Computed values

compound & symmetry & theory & result \\
\hline
KRh$_2$As$_2$ & I4/mmm & DFT (r2SCAN) & plasma frequency along the a axis 4.0 eV; plasma energy along the c axis 1.5 eV \\
Nb5AlP2 & I4/mcm & DFT (r2SCAN) & plasma frequency along the a axis 3.9 eV; plasma energy along the c axis 4.3 eV \\
full-Heusler Co$_2$FeAl & - & DFT (PBEsol) & Drude plasma energy ħω_p in the majority-spin channel 5.2 eV; majority-spin DOS at E$_F$ 0.21 per eV per atom; λ$_{ep}$ for majority-spin carriers 0.15; spin-resolved λ$_{tr}$ for the majority channel 0.16; ħω_p (minority spin) 0.90 eV; minority-spin electronic density of states N_↓(E$_F$) 0.045 per eV per atom \\
CaMgAu$_5$ & I$\bar{4}$m2 & DFT (r2SCAN) & plasma frequency along the a axis 5.3 eV; plasma energy along the c axis 5.0 eV \\
BaNi$_2$Ga & R$\bar{3}$m & DFT (r2SCAN) & plasma energy ħω_p 3.7 eV; root mean square electron velocity on the Fermi surface 0.51 ×10⁶ m/s; N(E$_F$) for both spins 0.42 per eV per atom; electron–phonon mass-enhancement parameter λ 0.26; transport electron-phonon coupling constant 0.28; λ$_{tr}$-weighted median phonon energy 13 meV \\
Fe2Ir & Cmcm & DFT (PBEsol) & Drude plasma energy ħω_p in the majority-spin channel 4.2 eV; majority-spin DOS at E$_F$ 0.46 per eV per atom; λ$_{ep}$ for majority-spin carriers 0.37; spin-resolved λ$_{tr}$ for the majority channel 0.37; ħω_p (minority spin) 3.0 eV; minority-spin electronic density of states N_↓(E$_F$) 0.62 per eV per atom \\
TiAsTe & Immm & DFT (r2SCAN) & plasma energy ħω_p 1.6 eV; root mean square electron velocity on the Fermi surface 0.43 ×10⁶ m/s; logarithmic moment ω$_{ln}$ of the Eliashberg function 18 meV; root-mean-square phonon energy ħω_2 weighted by electron–phonon coupling 23 meV; product λ⟨ω²⟩ of electron-phonon coupling strength and mean-square phonon energy 58 meV²; phonon energy at which the cumulative electron-phonon coupling λ(ω) reaches half its total 20 meV \\
YMgAlGe$_2$ & P3m1 & DFT (r2SCAN) & plasma frequency along the a axis 1.8 eV; plasma energy along the c axis 1.4 eV \\